DFT results

At the r2SCAN level, TaNb<sub>2</sub>Bi in No. 129 shows a magnetization M of 0.00 Bohr magnetons per atom.
According to r2SCAN+rVV10, Hg<sub>2</sub>ZnMnTe<sub>4</sub> in No. 121 has a magnetization M of 0.00 Bohr magnetons per atom.